{"compound": "vacancy-ordered double perovskite cesium hexachloromolybdate(IV)", "space_group": "Fm-3m", "system": "(111) face, 6.1 Å slab", "method": "MACE-MPA-0 (machine-learned potential)", "γ_surf [J/m^2]": 0.05}
{"compound": "Ni4AgCuSn2", "space_group": "R-3m", "method": "LDA", "density of states N(E) averaged over approximately EF ± 0.4 eV [states/eV per atom]": 0.515}
{"compound": "InAlPAs(11-20) surface", "space_group": "R3m", "system": "8.1 Å slab", "method": "PBEsol", "VBM depth below vacuum [eV]": 5.35}
{"compound": "Sb2Se2Te", "system": "neutral Te on the Sb site (next to 3 Se and 3 Te) in a sheet, 35-atom supercell, referenced to the pure elements", "method": "LDA", "formation energy E_f [eV]": 1.16}